GaInO4Zn [#10], N–Zn defect pair (NO–ZnGa), ordered cation arrangement, at the O site with 1 Ga and 3 In nearest neighbours, mean distance 2.15 Å, net magnetization 1 μB in charge state +3 and 2 μB in charge state +2, metastable structure in charge state +2 / r2SCAN + one-dimensional multiphonon theory with HSE06 coupling (remark: it has rearranged away from the named sites; an unsure charge correction; from an extrapolated curve; such values missed their lab check badly, and real capture can be far faster) / direct multiphonon electron capture cross-section at 300 K, charge state +3 1.1e-14 cm²
RhAl [Pm-3m], interstitial P, most stable site, P next to 2 Al and 4 Rh, P taken from P2 gas / r²SCAN (remark: not checked against measurements; the small cell strains the interstitial, raising its energy) / solution energy E_sol excluding zero-point energy 4.91 eV / solution energy E_sol including zero-point energy 4.96 eV
2H-MoSe2 (P63/mmc) containing 2.0×10²¹ cm⁻³ substitutional S_Se defects (6.25% of Se sites), bulk layered compound, periodic impurities in the neutral charge state, lattice vectors from r2SCAN+rVV10 before doping, SOC off / LAK on r2SCAN+rVV10 geometries (remark: not checked against measurements) / number of delocalized host-band carriers per dopant atom 0.00
La-substituted polar orthorhombic ZrO2 with La on 6.25% of cation sites and 1.56% of the O sites vacant to compensate it, polar-phase (111) in-plane lattice, ε_∥ = -2%, this phase in its lowest-energy epitaxial orientation, single quasirandom Zr30La2O63 supercell / LDA (remark: not checked against measurements) / minimum pseudocubic lattice parameter 5.029 angstrom / intermediate pseudocubic lattice parameter 5.061 angstrom / longest edge of the pseudocubic cell 5.193 angstrom
yttrium aluminum garnet (Al5O12Y3), Ba atom occupying an Al lattice site (BaAl), 24d Wyckoff site, 4-fold oxygen coordination, average distance 1.77 Å, chemical potentials equal to those of the pure elements / r2SCAN with HSE06 band edges (remark: a lower state may be missing; not converged with the cell's size; not checked against measurements) / energy of defect formation with the Fermi level at the gap centre 6.50 eV / thermodynamically stable charge state at E_F = E_VBM + E_g/2 -1 e
the gas-phase ligand exchange Nb(CH3O)5 + Zn(C2H5)2 → Nb(C2H5)(CH3O)4 + Zn(C2H5)(CH3O) / PW6B95-D3(BJ) on a saddle from the learned potential OrbMol-v2 (remark: not checked against measurements; DFT didn't confirm this saddle) / relative electronic energy ΔE of the singlet TS (separated reactants as zero) -53.8 kJ mol⁻¹
hydroxylated α-Al2O3(0001) (15.3 bridging OH/nm²), band of the C-C stretch of CH bonded to two C (mixed with the bend of CH bonded to two C; the 2nd highest in wavenumber of 3 such; one mode per cell) at the reacting site after the step O-H* + SiPh(OMe)3 → O-SiPh(OMe)2* + MeOH, cell covering 1.4 square nanometres / rev-vdW-DF2 (remark: such values missed their lab check in r2SCAN+rVV10; the product may have lower forms) / ω_harm 1295 cm^-1
the transition state for diffusion of B into the Mo(100) surface, 1.3 B atoms/nm², between its most stable site up to 2.15 Å deep and that 2.15 to 4.3 Å deep / rev-vdW-DF2 / smaller of the two boron normal-mode frequencies transverse to the reaction path with the host immobilized 537 cm^-1 / upper transverse-mode frequency of boron in the rigid-lattice approximation 647 cm^-1
amorphous ternary oxide containing indium and gallium in a mole ratio of 1 to 2, In atom (bonded to 6 O; 3.66 Å from the defect) at interstitial H (charge -1; as H on metal; nearest metals Ga at 1.7 Å, In at 2.1 Å, Ga at 2.5 Å, Ga at 3.1 Å and Ga at 3.4 Å) / r²SCAN (remark: such values missed their lab check, which had only other elements; a learned potential made the glass; usually not the lowest form at this charge) / nuclear quadrupole interaction constant C_Q(¹¹⁵In) -167 MHz / EFG tensor asymmetry 0.41
initially bare (110) surface of rutile SnO2 after exchanging 3.1 oxygen atoms per square nanometer for 2 fluorine atoms apiece, simulation cell with a 1.29 nm² cross-section parallel to the surface / r2SCAN+rVV10 (remark: sensitive to the slab's thickness) / pre-modification mean Bader charge of surface Sn that becomes bonded to 1 added F 2.55 e / Q_Bader (mean, after modification) of surface Sn bonded to 1 added F 2.64 e / mean Sn–O back-bond length before modification, for back bonds that stay intact, surface Sn bonded to 1 of the added F 2.070 angstrom / mean Sn–O back-bond length after modification, intact back bonds of surface Sn bonded to 1 added F 2.069 angstrom
Mg/Hf co-doped zinc-blende AlN (25% Mg and 25% Hf, as fractions of cation sites), 0 GPa, Al24Mg12Hf12N48 quasirandom supercell, single configuration / LDA (remark: not checked against measurements) / E − E_wz 168.6 meV per formula unit
α-Ga2O3 (R-3c) with Si on 3.12% of the Ga sites (1.3×10²¹ cm⁻³), periodic array of neutral dopants, at the undoped r2SCAN lattice, no spin-orbit coupling / LAK on r2SCAN geometries (remark: not checked against measurements) / penetration of the Fermi level into the conduction band 1.251 eV
Zn/O co-doped AlN (4.17% Zn on metal sites, 4.17% O on anion sites) constrained to the flat-layered hexagonal geometry, 0 GPa, Al46Zn2N46O2 quasirandom supercell, single configuration / LDA (remark: not checked against measurements) / E − E_wz 186.5 meV per formula unit
H_i defect in amorphous In-Ga-Zn oxide, cation ratio In:Ga:Zn = 1:3:6, 154-atom model no. 1 / HSE06 + transition-state theory with r2SCAN prefactors (remark: a learned potential made the glass; the activation energy is too high, to judge by measurements) / log10 of the Arrhenius prefactor of the diffusivity in cm²/s for charge +1 between 100 and 400 °C -1.6
NV2 [#162], Mn_i diffusion / PBEsol on r2SCAN geometries (remark: not checked against measurements; a lower path may be missing) / migration energy in the (001) plane 1.32 eV / upper bound on the 3D migration barrier 1.79 eV / formation energy of the highest transition state for Mn migration, referenced to bulk Mn 5.04 eV
gas-phase dissociation Y(NH2)(NMe2)2 → Y(NH2)(NMe2) + NMe2 / ωB97M-V//ωB97X-D3(BJ) (remark: not checked against measurements) / bond cleavage energy at 0 K 3.61 eV
isolated Ag adatom on Al(111) under 3% biaxial compressive strain / r2SCAN+rVV10 (remark: this method missed its lab check on metal adatoms) / atomic adsorption energy with respect to the isolated atom (negative means binding) -2.208 eV
B1 MgO, Pb atom occupying a Mg lattice site (PbMg), +2 charge state, excluding phonon scattering by free carriers / r2SCAN + T-matrix and Boltzmann transport (remark: this method missed its lab check on dopants that give free carriers; the defect's scattering is probably a little low) / critical defect density n_c for a 10% loss of lattice thermal conductivity (LTC) at 300 K 1.4e+19 cm^-3 / critical defect density n_c for a 50% loss of lattice thermal conductivity (LTC) at 300 K 2e+20 cm^-3
C on O's site with added H near the interface of amorphous Al2O3 on amorphous InGa3Zn2O8, 5.9 Å into the amorphous InGa3Zn2O8 from interface 1 / HISS (remark: one site in one model; a metastable level in HSE06; the glass itself may hold the carrier; includes a wider rearrangement of the stack; the same calculation in HSE06 missed its lab check) / Fermi level above the amorphous InGa3Zn2O8 VBM at which charge states +3 and +2 have equal formation energy 3.67 eV
normal spinel Al2MgO4, Br atom occupying an O lattice site (BrO) / r²SCAN / Bader charge of the Br atom in charge state +2 -0.63 e / Bader charge of the Br atom in charge state +1 -0.87 e
a single W adatom on Pt(111) under 1.5% of biaxial tension / r2SCAN+rVV10 (remark: this method missed its lab check on metal adatoms; the slab's magnetism may be an artefact) / atomic adsorption energy with respect to the isolated atom (negative means binding) -6.666 eV
amorphous ternary oxide containing indium and gallium in a mole ratio of 1 to 5, O atom (bonded to 3 Ga; 2.77 Å from the defect) at interstitial H (charge +1; as a hydroxyl; nearest metals Ga at 2.3 Å, Ga at 2.5 Å, Ga at 2.5 Å, Ga at 2.7 Å and Ga at 3.2 Å) / r²SCAN (remark: not checked against measurements; a learned potential made the glass; without the cell's charged background, about 0.2 eV higher per unit of positive charge; with the core hole its sign may differ) / initial-state O 1s binding energy relative to the average for oxygen in the defect-free film -0.01 eV / ΔE_B(O 1s, initial state) with respect to the same site in the defect-free cell 0.21 eV
thermal ALD of Ir on Ir(100) from Ir(acac)3, then H2, doses: 10 Pa for 2 s then 100 Pa for 10 s, with 5 s purges, acac: acetylacetonate / a mean-field microkinetic model on optB88-vdW//rev-vdW-DF2 (worse than guessing on published processes) (remark: this model missed its lab check; the model has no sink for the precursor's carbon, so any that stays limits growth; saturation is unsure, as dense layers rebuild the surface; self-limited growth) / net Ir growth per cycle at 300 °C 0.33 atoms/nm² / net Ir growth per cycle at 400 °C 0.34 atoms/nm²
diffusion of the interstitial H along the coincidence interface of C54 TiSi2(001) with Si-terminated 3C-SiC(111), supercell of 3:7 surface unit cells, 10.7° in-plane rotation, 1.6% and 1% strain applied to SiC, indexed with a < b < c / r²SCAN (remark: this method missed its lab check; an idealized interface) / E_seg relative to the same defect in bulk TiSi2 (negative = bound) -0.29 eV